DFT results

Compound & Symmetry & Theory & Remark & Energy of mixing from Sr2TiPtO6 and Ca2TiPtO6 in the I4/m structure [meV/atom] \\
\hline
SrCaTiPtO6 & I-4, tetragonal & LDA & doubtful: the cell and its end members may not have kept one structure & 4.874 \\